Crystal  Case  Functional  Remark  Hf 4f7/2 chemical shift referenced to the substrate's own Hf 4f7/2 line [eV]  Initial-state Hf 4f7/2 chemical shift referenced to the substrate signal [eV]  Core-hole screening contribution to the Hf 4f7/2 BE shift relative to the substrate signal [eV]
hydroxylated monoclinic HfO2(001), with 7.6 bridging OH per nm²  surface Hf atom (bonded to 6 O, and to N of the adsorbate; 1.1 Å below the adsorbate-free surface's top heavy atom; one of 2 alike) beside the adsorbed product of the step O-H* + Ta(NMe2)5 → O-Ta(NMe2)4* + HNMe2, coverage 0.95 per nm²  r2SCAN ΔSCF on r2SCAN+rVV10 geometries  its lab check passed, but had no case like this; the product may have lower forms; less sure for a transition metal in a compound  -0.22  -0.21  -0.01